Calculated properties

With ωB97M(2)//PBE0-D3(BJ), we obtain for the gas-phase reaction Ir(acac)(cod) → Ir(cod) + acac (acac: acetylacetonate, cod: 1,5-cyclooctadiene) (remark: not checked against measurements) a reaction enthalpy at 298 K of 514.8 kJ mol⁻¹.

With r²SCAN+rVV10//rev-vdW-DF2, we obtain for the surface dissociation step CCHCHC(ad) → 2 CHC(ad) on NiAl(110), Al/Ni termination (remark: not checked against measurements) a ΔEr (each adsorbed species calculated separately) of 0.14 eV.

With harmonic transition-state theory on r²SCAN+rVV10//rev-vdW-DF2, we obtain for the reaction Si3H8* + Br* → SiH3SiH2SiH2* + HBr* on Si-terminated Mo5Si3(110) (remark: the same calculation in rev-vdW-DF2 missed its lab check on barriers; a bond is so stretched that an adsorbate may be little more than its pieces; only an estimate, as no saddle converged; a reactant or product has no intact minimum) a common logarithm of the rate constant of the back reaction in s⁻¹ per site, at 300 °C and unit coverages of 12.8.

Calculations on the dissociation step *cyclo[CH(SiH)CHCHCHCH] → *C5H5 + *SiH on TiSi(210) (Si-terminated, axes b < c < a) with optB88-vdW//rev-vdW-DF2 (remark: not checked against measurements) yield a ΔEr (each adsorbed species calculated separately) of -0.36 eV.

Calculations on the reaction GeH4 → GeH3* + H* (with the H going to the surface's N, opening one of the surface's Si-N bonds) on a-Si3N4 with an areal density of 4.3 per nm² for NH2 and 4.3 per nm² for NH (1.16 nm² supercell) with r²SCAN+rVV10 (remark: its edge-sharing tetrahedra may be unusually reactive; one patch of a glass that a learned potential made; the slab has a lower form) yield a length of the new H-N bond in the product of 1.01 angstrom and a length of the new Ge-Si bond in the product of 2.37 angstrom.

With harmonic transition-state theory on rev-vdW-DF2, we obtain for the reaction Rh(C2H4)2(acac)* + O* → Rh(C2H4)2* + CH3C(O)2CHC(CH3)O* on Rh(211) (acac: acetylacetonate) (remark: this method missed its lab check on barriers; only an estimate, as no saddle converged) a log10 of the forward rate constant in s⁻¹ at 200 °C, per site at unit coverages of 8.2, a log10 of the forward rate constant in s⁻¹ at 300 °C, per site at unit coverages of 9.1 and a log10 of the forward rate constant in s⁻¹ at 400 °C, per site at unit coverages of 9.8.

With r²SCAN+rVV10, we obtain for the reaction OH* + aniline → NHPh* + H2O on TiN(111) covered by a complete O layer continuing the N sublattice, with H on one third of the O atoms (0.93 nm² supercell) (remark: this method missed its lab check on barriers) an energy barrier with respect to the adsorbed state of 3.34 eV and an apparent barrier (transition state vs. separated reactants) of 2.43 eV.

Calculations on MeCpH adsorbed on Ir(211) (MeCpH: 1-methylcyclopentadiene) with r²SCAN+rVV10//rev-vdW-DF2 (remark: the same calculation in rev-vdW-DF2 missed its lab check on binding energies) yield a ΔG of adsorption at 200 °C and a pressure of 10 Pa, harmonic adsorbate model of -2.39 eV, a ΔG of adsorption at 300 °C and a pressure of 10 Pa, harmonic adsorbate model of -2.09 eV and a ΔG of adsorption at 400 °C and a pressure of 10 Pa, harmonic adsorbate model of -1.79 eV.

Calculations on an unsupported 8-cation-layer (011) slab cleaved from ferroelectric o-ZrO2 (Pca21) (polar direction c, 38 Å² surface cell with 1 H⁺ attached to the negative face and 1 F⁻ to the positive face) with r²SCAN+rVV10 (remark: not checked against measurements) yield a distance between cation planes 7 and 8, counting from the positively polarised side of 1.619 angstrom.

With LC-ωPBE-D3(BJ)/SMD//B3LYP-D4, we obtain for HF-mediated Y–O bond scission in the Y2O3 model cluster Y(OH)F(H2O)-OY(OH)2(H2O) in water (3 additional explicit water molecules, 1 M etchant, pathway in which the metal first binds the incoming group) (remark: this method missed its lab check; another path, with a much lower barrier, may be taken instead; the metal has fewer neighbors than in many solids, so may react far more easily than its film; the metal may hold too few waters; ωB97M-V's barriers on metals are below measured ones; forms with a further bridge, which can be much lower, were left out) a ΔG‡ at 25 °C (maximum rise in G from the reactants or any prior minimum) of 41.2 kJ mol⁻¹ and a log10 of the pseudo-first-order Eyring rate constant per bond in s⁻¹ at 25 °C and 1 mol/L etchant of 5.6.

With B2GP-PLYP-D3(BJ)//ωB97X-D3(BJ), we obtain for gaseous ZnH(NH2) (name: amidohydridozinc) (remark: not checked against measurements) a vertical ionisation energy (VIE) of 9.20 eV and a first adiabatic ionization energy of 8.92 eV.

With r²SCAN+rVV10//rev-vdW-DF2, we obtain for the reaction between adsorbed NH3 and adsorbed O giving adsorbed NH2 and adsorbed OH on Si-terminated C49-TiSi2(021) (indexed with a < c < b) (remark: the same calculation in rev-vdW-DF2 missed its lab check) an activation barrier with respect to the separately adsorbed reactants of 0.13 eV.

With PBEsol ΔSCF on r²SCAN+rVV10 geometries, we obtain for an Al atom (bonded to 2 C, and to 3 Cu of the surface) of intact adsorbed AlHMe2 on bare Cu(111) surface (adsorbed at an areal density of 1.14/nm²) (remark: its lab check passed, but had no case like this; its calibration, in a metal, may not carry over) an Al 2p3/2 BE (vs. EF, one-point calibration to experiment) of 72.25 eV.

Calculations on AlMe2Cl adsorbed on bare Cu2O(111) (coverage 0.81 per nm², intact) with rev-vdW-DF2//r²SCAN+rVV10 (remark: not checked against measurements; the surface is metastable, as it has a lower form; at best metastable, as a reacted form is lower in r2SCAN+rVV10) yield an adsorption energy relative to half a free dimethylaluminum chloride molecule, [AlMe2Cl]2 of -1.87 eV.

With rev-vdW-DF2, we obtain for splitting of chemisorbed SiClN(CH3)2 into adsorbed SiN(CH3)2 and a chlorine adatom on Si-terminated Mo3Si(110) (remark: not checked against measurements) a ΔEr (each adsorbed species calculated separately) of 0.28 eV.

Calculations on wurtzite AlN with 4.17% Zn and 4.17% Zr on the cation sublattice (zero stress, single Al44Zn2Zr2N48 SQS, homogeneous polarization switching via the nonpolar h-BN-like phase) with r²SCAN+rVV10 yield a mean anion–cation relative displacement of 1.170 angstrom and an effective charge per anion over the polarisation reversal path of -2.97 e.